Within r²SCAN, ZrNiSiAs (P4/nmm) (remark: the magnetic order is undecided) is found to have a largest local moment of 0.39 Bohr magnetons, a magnetic polarization J of 0.08 T, an absolute spin polarisation at the Fermi level of 68 % and an E(lowest non-FM order) − E(FM) of 0.0 meV per magnetic atom.
Ba₂MgGe₂ (P4/mbm) was studied in r²SCAN, where its largest local moment equals 0.06 Bohr magnetons, its magnetic polarization J equals 0.03 T, its absolute spin polarisation at the Fermi level equals 57 % and its E(lowest non-FM order) − E(FM) equals 26 meV per magnetic atom.